Q: What does transition-state theory on rev-vdW-DF2//r²SCAN+rVV10 give for the reaction MoCl5 → MoCl4* + Cl* at a full inhibitor layer of pyridine (bound by pyridine → C5H4N* + ½ H2; 4.7 per nm²) on clean W(110) (1.48 nm² surface unit cell, gas-phase pressure of 10 Pa) (remark: not checked against measurements; each molecule is taken to wait as the bound ion; from a constrained structure, not a true saddle; the inhibitors move aside, over an unknown barrier; the top may be a constrained point on the way into the layer; with estimated vibrations)?
A: The decadic logarithm of the reverse reaction rate constant, k in s⁻¹, at 400 °C is 9.1.